α-cristobalite SiO2(101) with 4.9 OCH3 per 100 Å², etch step (*O)3Si(OCH3) + HF(g) + HF(g) → (*O)2SiF(OCH3) + *OH + HF(g) (HF breaking the Si-O back bond, with a second HF as the proton's relay), supercell cross-section 1.63 nm²
functional: HSE06-D3(BJ)//r2SCAN+rVV10 with a ωB97M-V cluster correction
remark: r2SCAN+rVV10 missed its lab check on barriers
barrier height ΔE‡ above the adsorbed pre-reaction complex: 1.27 eV
TS energy relative to isolated reactants: 0.41 eV
reverse activation energy relative to the adsorbed products: 0.31 eV

InAlP2 (P-4m2), Mn on In's site
functional: DFT (r2SCAN)
manganese Bader net charge at a total defect charge of +1: 1.01 e
manganese Bader net charge at a total defect charge of 0: 1.03 e
manganese Bader net charge at a total defect charge of -1: 1.02 e

N2H4* → 2 NH2* on I-precovered Mo(321) (6.3 I/nm²), cell cross-section 1.11 nm^2
functional: r2SCAN+rVV10//rev-vdW-DF2
remark: not checked against measurements
reaction energy with each species adsorbed separately: -2.98 eV

reaction AlH2(MeCp)* → AlH(MeCp)* + H* on Al-terminated D023-ZrAl3(110)
functional: r2SCAN+rVV10//rev-vdW-DF2
remark: this method puts whole depositions too far uphill
reaction energy with each species adsorbed separately: 0.25 eV